{"compound": "Ga on Hf's site near the interface of amorphous HfO2 on amorphous In3GaZn2O8", "system": "0.7 Å into the amorphous HfO2 from interface 2, at a site bonded to 8 O", "method": "hybrid DFT (HSE06)", "remark": "one site in one model; this method missed its lab check; includes rebonding", "ε_vert(0→-1) − E_VBM(a-In₃GaZn₂O₈) [eV]": 2.82, "structural relaxation energy after vertical charging, q = 0 to q = -1 [eV]": 1.74, "ε_vert(-1→0) − E_VBM(a-In₃GaZn₂O₈) [eV]": 0.20, "structural relaxation energy after vertical charging, q = -1 to q = 0 [eV]": 0.88, "ΔQ (0/-1) [amu^½ Å]": 6.6}